Computed values

DFT-r2SCAN predicts that monoclinic HfPtZn11 [C2/m] has a reflectance (450 nm) of 53 %, a reflectance (550 nm) of 55 %, a reflectance (633 nm) of 60 % and a reflectance (650 nm) of 61 %. DFT-r2SCAN gives tetragonal Li4RhIrGa2 [P-4m2] a reflectance (450 nm) of 59 %, a reflectance (550 nm) of 65 %, a reflectance (633 nm) of 66 % and a reflectance (650 nm) of 66 %. DFT-r2SCAN predicts that orthorhombic BaMgAuAl2 [Imm2] has a reflectance (450 nm) of 57 %, a reflectance (550 nm) of 61 %, a reflectance (633 nm) of 59 % and a reflectance (650 nm) of 58 %. DFT-r2SCAN gives orthorhombic HfPd5 [Cmmm] a reflectance (450 nm) of 59 %, a reflectance (550 nm) of 56 %, a reflectance (633 nm) of 51 % and a reflectance (650 nm) of 51 %. DFT-r2SCAN gives Co2IrPd [P4/mmm] a reflectance (450 nm) of 63 %, a reflectance (550 nm) of 68 %, a reflectance (633 nm) of 68 % and a reflectance (650 nm) of 69 %. DFT-r2SCAN predicts that orthorhombic LaMg5Zn2 [Immm] has a reflectance (450 nm) of 63 %, a reflectance (550 nm) of 69 %, a reflectance (633 nm) of 70 % and a reflectance (650 nm) of 70 %. DFT-r2SCAN predicts that cubic Hf2IrPd [Fm-3m] has a reflectance (450 nm) of 24 %, a reflectance (550 nm) of 48 %, a reflectance (633 nm) of 66 % and a reflectance (650 nm) of 68 %. DFT-r2SCAN gives Ca2MgRh4As3 [P-4m2] a reflectance (450 nm) of 47 %, a reflectance (550 nm) of 57 %, a reflectance (633 nm) of 55 % and a reflectance (650 nm) of 56 %. DFT-r2SCAN gives ScInAl [P-6m2] a reflectance (450 nm) of 53 %, a reflectance (550 nm) of 50 %, a reflectance (633 nm) of 51 % and a reflectance (650 nm) of 52 %. DFT-r2SCAN predicts that orthorhombic Cr3C2 [Pnma] has a reflectance (450 nm) of 54 %, a reflectance (550 nm) of 57 %, a reflectance (633 nm) of 57 % and a reflectance (650 nm) of 57 %. DFT-r2SCAN predicts that orthorhombic BaAg [Cmcm] has a reflectance (450 nm) of 43 %, a reflectance (550 nm) of 49 %, a reflectance (633 nm) of 54 % and a reflectance (650 nm) of 55 %. DFT-r2SCAN predicts that Heusler Ni2TaGa has a reflectance (450 nm) of 44 %, a reflectance (550 nm) of 48 %, a reflectance (633 nm) of 40 % and a reflectance (650 nm) of 38 %. DFT-r2SCAN predicts that hexagonal TiMnSn [P6_3/mmc] has a reflectance (450 nm) of 45 %, a reflectance (550 nm) of 49 %, a reflectance (633 nm) of 48 % and a reflectance (650 nm) of 48 %. DFT-r2SCAN gives orthorhombic La2CuGe3 [Fmmm] a reflectance (450 nm) of 45 %, a reflectance (550 nm) of 45 %, a reflectance (633 nm) of 51 % and a reflectance (650 nm) of 52 %. DFT-r2SCAN predicts that tetragonal Ba4Pd2O [I4/mmm] has a reflectance (450 nm) of 36 %, a reflectance (550 nm) of 41 %, a reflectance (633 nm) of 37 % and a reflectance (650 nm) of 36 %. DFT-r2SCAN gives orthorhombic La2Pt3 [Cmce] a reflectance (450 nm) of 47 %, a reflectance (550 nm) of 47 %, a reflectance (633 nm) of 45 % and a reflectance (650 nm) of 45 %.